Rb₅LiO₂Se [P4/mmm]
functional: r2SCAN+rVV10
avg. Bader charge (Rb): 0.77 e
avg. Bader charge (Li): 0.85 e
avg. Bader charge (O): -1.59 e
avg. Bader charge (Se): -1.50 e